Calculated properties

Zn3Se2Te [I-4m2]; HSE; theoretical largest eigenvalue gap in the neighborhood of the Fermi level 1.987 eV; theoretical energy of the lowest unoccupied state relative to the highest occupied state 1.987 eV
SnI$_2$O$_6$F$_2$, chlorine-on-oxygen substitution (ClO) (site 1 of 3) in a sheet, 1 in 18; r2SCAN+rVV10 (remark: doubtful); theoretical largest eigenvalue gap in the neighborhood of the Fermi level 1.468 eV
monoclinic In$_2$Ge$_2$O$_7$, selenium-on-germanium substitution (SeGe), 1 in 8; HSE (remark: doubtful: this method may have relaxed the cell to another structure than the given one); theoretical largest eigenvalue gap in the neighborhood of the Fermi level 2.281 eV; theoretical energy of the lowest unoccupied state relative to the highest occupied state 2.281 eV; vs expt.: undoped In2Ge2O7 (C2/m): band gap 4.43 eV
BiCsNb2O7 [Pmc21]; LC-ωPBE; theoretical largest eigenvalue gap in the neighborhood of the Fermi level 9.119 eV; theoretical energy of the lowest unoccupied state relative to the highest occupied state 9.119 eV